Compound, Case, Method, Remark, Theoretical change in the band gap on doping (between the host-like band edges) [eV]
"Cl-doped SnO2 (P42/mnm, 3.12% of O sites substituted, 1.7×10²¹ cm⁻³)", "neutral dopant superlattice, r2SCAN cell parameters of the undoped host, mm2 (C2v) symmetry at the dopant, SOC excluded", TASK on r²SCAN geometries, "the same calculation in HSE06 missed its lab check; another form is close in energy, and other methods may prefer it", -0.047
c-Ge (Fd-3m) at a substitutional In doping level of 8.1×10²⁰ cm⁻³ (atomic fraction 1.85%), "periodic dopants in the neutral charge state, undoped r2SCAN lattice vectors, spin-orbit effects omitted, bottom of the conduction band taken at L", HSE06 on r²SCAN geometries, this method missed its lab check; the band edge that is followed isn't the host's outermost in this method, -0.137